Within r²SCAN+rVV10, cubic BaZrO3(110) deposited on tetragonal BaTiO3(100) is found to have a work of separation of 1.93 J/m², a shortest distance across of 1.84 Å and an interface dipole of -0.195 eV.
Within r²SCAN+rVV10, tetragonal CoGa3(001) deposited on stannite Cu2CdGeTe4(001) (remark: this method failed a lab check: work of separation) is found to have a work of separation of 1.62 J/m².
the cubic MgAu(100)/pyrite-type RuTe2(100) contact was studied in r²SCAN+rVV10 with HSE06 band edges (remark: this method failed a lab check: a barrier's change between two metals on one substrate), where its electron barrier equals -0.320 eV and its hole barrier equals 1.02 eV.
Within r²SCAN+rVV10, C15 ScNi2(110) deposited on fcc Cu(110), lattice match 3 is found to have a work of separation of 4.15 J/m², a shortest distance across of 2.40 Å and a contact potential of -0.356 eV.
tetragonal InGaP2(001) [zincblende (100)] on a tetragonal Pb2ZrTiO6(110) [perovskite (100)] substrate was studied in r²SCAN+rVV10 with HSE06 band edges, where its valence offset (film less substrate) equals 1.34 eV.
Within r²SCAN+rVV10, fcc Pd(111) deposited on tetragonal Hf3Ge2(100), lattice match 3 is found to have a work of separation of 4.83 J/m², a shortest distance across of 2.41 Å and a contact potential of 1.79 eV.
Within r²SCAN+rVV10, rhombohedral RbLuS2(10-14) deposited on cubic Ge(110) is found to have a work of separation of 0.615 J/m², a shortest distance across of 2.43 Å and an interface dipole of -1.64 eV.
Within r²SCAN+rVV10, cubic CdTe(110) deposited on rhombohedral Al2O3(01-12) is found to have a work of separation of 0.536 J/m², a shortest distance across of 2.38 Å and an interface dipole of 0.322 eV.